DFT results

| formula | system | theory | remark | Cu 2p3/2 binding energy (referenced to the Fermi level, calibrated to one measured line) [eV] | ΔE_B(Cu 2p3/2) relative to the substrate line [eV] | initial-state contribution to the Cu 2p3/2 core-level shift relative to the substrate peak [eV] | Cu 2p3/2 core-level shift from the substrate line (final-state part only) [eV] |
|---|---|---|---|---|---|---|---|
| clean Cu(111) surface | surface Cu atom (bonded to 9 Cu, and to C of the adsorbate; 0.1 Å above the adsorbate-free surface's top heavy atom; one of 3 alike) beside reacted ZnEt2 (split into C2H5Zn (on Cu) and C2H5 (on Cu)), surface concentration Γ = 0.67 nm⁻² | r2SCAN ΔSCF on r2SCAN+rVV10 geometries | its lab check passed, but had no case like this; other products may be lower | 932.63 | -0.18 | -0.20 | 0.02 |